First-principles data

With LC-ωPBE-D3(BJ)/SMD//B3LYP-D4, we obtain for the aqueous cleavage of the Si-O bond of Si(OH)-O at a corner of the prism Si6O9, on the edge between its two triangles, whose other corners bear H (a cluster model of SiO2) by water (helped by H3PO4) (3 added explicit waters, c(etchant) = 1 mol/L, along the associative path) (remark: this method missed its lab check) a Gibbs energy of activation at 25 °C taken as the largest increase from the reactants or any preceding minimum of 97.2 kJ mol⁻¹ and a base-10 logarithm of the per-bond Eyring rate in s⁻¹ at 25 °C and an etchant concentration of 1 mol L⁻¹ of -4.2.